DFT results

We ran r2SCAN on cubic CrIrGa₂ [Fm-3m] and found that its ⟨V_Bader⟩(Cr) is 11.0 Å3, its ⟨V_Bader⟩(Ir) is 20.9 Å3 and its ⟨V_Bader⟩(Ga) is 12.2 Å3.
When orthorhombic MgAg₂Ga₅ [Pbam] is calculated with r2SCAN, the Ag 4d orbital occupancy per atom is 9.8, the silver 4d band centre (filled states only, Fermi level at zero) is -5.44 eV, the Ga 4s orbital occupancy per atom is 1.3, the gallium 4s band centre (filled states only, Fermi level at zero) is -5.85 eV, the Ga 4p orbital occupancy per atom is 2.2 and the gallium 4p band centre (filled states only, Fermi level at zero) is -3.86 eV.